With G₀W₀@r²SCAN, with spin-orbit coupling where it matters, at 300 K, we obtain for rhombohedral BiLa$_3$O$_6$ (R-3) a hole DOS effective mass (G0W0) of 5.15 m₀.

With G₀W₀@r²SCAN, with spin-orbit coupling where it matters, at 300 K, we obtain for orthorhombic SrLiSb (Pnma) a hole DOS effective mass (G0W0) of 0.34 m₀.

Calculations on monoclinic LiAsO$_3$ (C2/c) (start: r²SCAN, carriers: holes) with G₀W₀@r²SCAN, with spin-orbit coupling where it matters, at 300 K yield a hole DOS effective mass (G0W0) of 6.28 m₀.

Calculations on tetragonal ZnBeSi$_2$P$_4$ (I-4) (start: r²SCAN, carriers: holes) with G₀W₀@r²SCAN, with spin-orbit coupling where it matters, at 300 K yield a hole DOS effective mass (G0W0) of 1.08 m₀.

Calculations on BiSbSe3 (Pnma) (start: r²SCAN, carriers: holes) with G₀W₀@r²SCAN, with spin-orbit coupling where it matters, at 300 K yield a hole DOS effective mass (G0W0) of 2.82 m₀.

Calculations on BaIn2P2 (P21/m) with G₀W₀@r²SCAN, with spin-orbit coupling where it matters, at 300 K yield a hole DOS effective mass (G0W0) of 0.93 m₀.

Calculations on orthorhombic Sr$_2$Si (Pnma) with G₀W₀@r²SCAN, with spin-orbit coupling where it matters, at 300 K yield a hole DOS effective mass (G0W0) of 1.59 m₀.

With G₀W₀@r²SCAN, with spin-orbit coupling where it matters, at 300 K, we obtain for orthorhombic ordered InAs$_{0.25}$P$_{0.75}$ (Amm2) a hole DOS effective mass (G0W0) of 0.56 m₀.

Calculations on InP with G₀W₀@r²SCAN, with spin-orbit coupling where it matters, at 300 K yield a hole DOS effective mass (G0W0) of 0.89 m₀.

With G₀W₀@r²SCAN, with spin-orbit coupling where it matters, at 300 K, we obtain for trigonal Ga$_3$Pb$_3$SbSi$_2$O$_{14}$ (P321) a hole DOS effective mass (G0W0) of 1.88 m₀.

Calculations on orthorhombic La$_2$SrO$_4$ (Cmce) (start: r²SCAN, carriers: holes) with G₀W₀@r²SCAN, with spin-orbit coupling where it matters, at 300 K yield a hole DOS effective mass (G0W0) of 1.72 m₀.

Calculations on cubic Mg$_2$Ge$_3$O$_8$ (P4$_3$32) with G₀W₀@r²SCAN, with spin-orbit coupling where it matters, at 300 K yield a hole DOS effective mass (G0W0) of 15.14 m₀.

With G₀W₀@r²SCAN, with spin-orbit coupling where it matters, at 300 K, we obtain for trigonal Zn$_2$SrP$_2$ (P-3m1) a hole DOS effective mass (G0W0) of 0.51 m₀.

Calculations on monoclinic LaAsO$_3$ (P2$_1$/m) with G₀W₀@r²SCAN, with spin-orbit coupling where it matters, at 300 K yield a hole DOS effective mass (G0W0) of 2.78 m₀.

Calculations on trigonal Mg$_2$SrP$_2$ (P-3m1) with G₀W₀@r²SCAN, with spin-orbit coupling where it matters, at 300 K yield a hole DOS effective mass (G0W0) of 1.39 m₀.

With G₀W₀@r²SCAN, with spin-orbit coupling where it matters, at 300 K, we obtain for orthorhombic GaInSeS$_2$ (Cmc2$_1$) (start: r²SCAN, carriers: holes) a hole DOS effective mass (G0W0) of 2.74 m₀.